Compound & Symmetry & System & Functional & Remark & Result \\
\hline
HfTaCu$_{2}$ & P-6m2 & in the unit cell of TiTaCu$_{2}$ & vdW-DF-cx & - & density of electronic states g(E) within roughly 0.2 eV on either side of the Fermi level 0.701 states/eV per atom; Fermi velocity averaged over the Fermi surface 3.316 10⁵ m/s \\
AgCuAl2 & P2/m & - & PBEsol & without LO-TO splitting & maximum zone-center phonon frequency (no LO-TO splitting) 342 cm⁻¹ \\
GaAl$_{2}$PAs$_{2}$ & P3m1 & - & r2SCAN & - & calculated minimum direct band gap 1.886 eV \\
cristobalite-type boron phosphate & I-4 & at a pressure of 8 GPa & PBEsol & - & single-crystal elastic constant C33 207.0 GPa; single-crystal elastic constant C44 86.08 GPa; Poisson's ratio ν$_{H}$ in the Hill approximation 0.195; longitudinal sound velocity v$_{l}$ (polycrystalline) 7.546 km s⁻¹; polycrystalline transverse sound velocity 4.646 km s⁻¹; elastic-constant Debye temperature T$_{D}$ 722.7 K \\